We ran HSE06 on a V_O centre in the near-interface region of the SiO2/4H-SiC(11-20) system (2-coordinated site (all Si) in amorphous SiO2, 4.7 Å away from interface 2) (remark: one site in one model; a metastable level; this method missed its lab check) and found that its thermodynamic transition level ε(+1/0) relative to the 4H-SiC valence band maximum is 0.06 eV, its ε(+1/0) relative to the conduction band minimum of 4H-SiC, measured downward is 3.07 eV, its ε(+1/0) − E_VBM, a-SiO2 is 2.27 eV and its (+1/0) charge transition level below the CBM of amorphous SiO2 is 5.20 eV.